DFT results

With DFT-LDA, we obtain for polar orthorhombic (Pca21) ZrO2 with Sm on 6.25% of the cation sites and compensating vacancies on 1.56% of the O sites (stress-free, one quasi-random Zr30Sm2O63 cell, uniform polarization reversal with oxygen crossing the cation planes, through Pbcm) (remark: the same calculation in r2SCAN+rVV10 missed its lab check; real films switch at far lower fields) an intrinsic coercive field from the path's steepest slope (forward) of 15.4 MV/cm and an intrinsic coercive field from the path's steepest slope (backward) of 14.7 MV/cm.
With ωB97M-V//PBE0-D3(BJ), we obtain for the gas-phase reaction Ge(NEtMe)4 → GeH(NEtMe)3 + MeN=CHMe (remark: not checked against measurements) a reaction enthalpy at 298 K of 105.5 kJ/mol, a Gibbs energy of reaction at 298 K and 1 bar of 42 kJ/mol, a Gibbs energy of reaction at 500 K and 1 bar of -2 kJ/mol and a Gibbs energy of reaction at 700 K and 1 bar of -46 kJ/mol.
With rev-vdW-DF2, we obtain for dissociation of adsorbed CH3C(CH3)CH3 into CH3C(CH2)CH3* and H* on Al-terminated RuAl(100) a C-H distance in the transition state (breaking bond) of 1.80 Å, a magnitude of the transition state's imaginary frequency (rigid slab) of 506 cm-1, a net Bader charge on the adsorbate in the transition state of -0.84 e and a zero-point correction to the forward barrier of -0.14 eV.
With r2SCAN + a Boltzmann size-effect model, we obtain for D011 NiAl3 ((001) single crystal, in-plane transport perpendicular to [100], fully diffuse surface scattering (p = 0)) (remark: not checked against measurements; its bulk resistivity comes from a calculation that missed its lab check) a square-wire resistivity at 295 K (5 nm wide) of 34.9 μΩ cm, a square-wire resistivity at 295 K (10 nm wide) of 23.5 μΩ cm and a square-wire resistivity at 295 K (20 nm wide) of 17.6 μΩ cm.
Calculations on the reaction NiCp(NO)* → Ni(NO)* + (Cp)* on Al/Ni-terminated NiAl(110) with rev-vdW-DF2 (remark: this method missed its lab check) yield an activation barrier from the adsorbed reactant of 1.62 eV and an energy of the transition state relative to the gas-phase reactant of -0.48 eV.
Calculations on an O atom (neighbours Ga at 1.88 Å (which has 4 O), Ga at 1.94 Å (4 O), Zn at 2.18 Å (4 O), In at 2.31 Å (5 O); 2.68 Å from the defect) at an O vacancy (charge +2; the missing O was bonded to 1 In, 2 Ga and 1 Zn; nearest metals In at 2.2 Å, Zn at 2.4 Å, Ga at 2.5 Å, Ga at 2.8 Å and In at 3.1 Å) in amorphous InGaZnO4 cooled from the melt at 3 K/ps (broadened by 1 eV, energy scale aligned to the experimental peak of ZnO) with r2SCAN with a full core hole (remark: such values missed their lab check; a learned potential made the glass) yield an onset of the O K-edge absorption (where the cross-section reaches 0.25 Mb) of 532.43 eV, a centroid of the O K-edge absorption (over 528 to 548 eV) of 538.59 eV, a peak energy of the O K-edge absorption (1st of 3 peaks) of 534.5 eV, a peak energy of the O K-edge absorption (2nd of 3 peaks) of 538.4 eV and a peak energy of the O K-edge absorption (3rd of 3 peaks) of 543.2 eV.
With rev-vdW-DF2, we obtain for the decomposition of surface-bound CH3C(N)NC(CH2)CH2O to surface-bound CH3C(N)NC(CH2)CH2 and oxygen adatom on Cu(111) (remark: not checked against measurements) a reaction energy (each species adsorbed separately) of 0.28 eV.
Calculations on an O atom (neighbours Ga at 1.82 Å (which has 5 O), In at 2.11 Å (6 O), In at 2.16 Å (5 O)) in non-crystalline In–Ga–Zn oxide with [In]:[Ga]:[Zn] = 1:2:1 (defect-free quenched configuration #1, spectral broadening 1 eV, measured ZnO peak used as the energy calibration standard) with r2SCAN with a full core hole (remark: such values missed their lab check; a learned potential made the glass) yield an onset of the O K-edge absorption (where the cross-section reaches 0.25 Mb) of 531.88 eV, a centroid of the O K-edge absorption (over 528 to 548 eV) of 538.81 eV, a peak energy of the O K-edge absorption (1st of 3 peaks) of 533.2 eV, a peak energy of the O K-edge absorption (2nd of 3 peaks) of 535.8 eV and a peak energy of the O K-edge absorption (3rd of 3 peaks) of 545.8 eV.
With optB88-vdW//rev-vdW-DF2, we obtain for the reaction IrH(PF3)* → IrH* + PF3* on Si-terminated IrSi(011) (axes b < a < c) (remark: the same calculation in rev-vdW-DF2 missed its lab check; a much lower path may exist; only an estimate, as no saddle converged) an activation barrier from the adsorbed reactant of 1.89 eV.
With transition-state theory on r2SCAN+rVV10, we obtain for HfI4 adsorbed on a full inhibitor layer of butanethiol (bound by BuSH + OH* → C4H9S* + H2O; 3.3 per nm²), less one molecule per cell, on a-HfO2 with an OH site density of 6.7 sites/nm² (1.19 nm² supercell) (remark: not checked against measurements; one patch of a glass that a learned potential made; with estimated vibrations) a Arrhenius activation energy of molecular desorption (250 °C) of 1.60 eV, a log10 of the prefactor of molecular desorption in s⁻¹ (250 °C) of 18.9, a log10 of the rate constant of molecular desorption in s⁻¹ (150 °C) of -0.2, a log10 of the rate constant of molecular desorption in s⁻¹ (250 °C) of 3.5 and a log10 of the rate constant of molecular desorption in s⁻¹ (350 °C) of 5.9.
Calculations on P on the Al site (P_{Al}) in AlN (aluminum nitride) (charge +1, spin 1/2, about Cs symmetry, nucleus: Al with 4 N at 1.87 to 1.95 Å, 3.13 Å from the atom with the most spin, mean of 2 alike) with PBEsol on HSE06 geometries (remark: this charge is never the stable one) yield a quadrupole coupling eQVzz/h of ²⁷Al of 7.68 MHz and a net spin on the atom (in its Voronoi cell) of 0.014 electrons.
Calculations on the Ruddlesden-Popper phase Ca2TiO4 (stress-free, space group Pbca) with r2SCAN+rVV10 (remark: not checked against measurements) yield a share of O in the valence band edge of 0.95 and a share of Ti in the conduction band edge of 0.95.
Calculations on gaseous RuH(CO)3 (name: tricarbonylhydridoruthenium) with B2GP-PLYP-D3(BJ)//ωB97X-D3(BJ) (remark: not checked against measurements) yield a vertical ionization energy of 9.12 eV, an adiabatic ionization energy of 7.29 eV, a vertical electron affinity of 2.26 eV, an adiabatic electron affinity of 2.67 eV and an anion vertical detachment energy of 3.47 eV.
With HSE06 (relaxed in HSE06), we obtain for substitutional F on the O site in amorphous In-Zn-O (In:Zn = 1:2) (at the oxygen position bound to zinc at 1.92, 1.99 and 2.08 Å and to indium at 2.10 Å before defect formation) (remark: a learned potential made the glass; not checked against measurements; one site in one model; a lower form of another sort isn't counted) a reaction energy of filling the O vacancy (negative if favourable) (from ½F2, charge 0 when empty and +1 when filled, Fermi level at the conduction band minimum) of -3.60 eV and a reaction energy of filling the O vacancy (negative if favourable) (from ½F2, charge +2 when empty and +1 when filled, Fermi level at the conduction band minimum) of -3.37 eV.
With r2SCAN+rVV10, we obtain for an isolated Ru adatom on one Co layer pseudomorphic with Rh(111) (remark: not checked against measurements; it's partly embedded in the top layer; functionals disagree on its spin; the added element's arrangement is assumed) a hopping diffusion barrier in the easiest direction of 0.156 eV.
Calculations on a P–C defect pair (P_{Si}–C_{O}) in quartz (SiO2) (space group P3_221, #154) (charge 0, spin 1/2, about C1 symmetry, nucleus: P with 3 O at 1.57 to 1.58 Å and 1 C at 1.64 Å, part of the defect, 1.64 Å from the atom with the most spin) with r2SCAN on HSE06 geometries (remark: the isotropic part lacks core polarization) yield an isotropic ³¹P hyperfine coupling a of -105 MHz and an axial ³¹P hyperfine coupling b (A∥ = a + 2b) of 14.6 MHz.